DFT results

Within r²SCAN, the (010) KBa3ZnTa3N8 surface (P21/c) is found to have a surface energy γ of 1.15 J/m^2.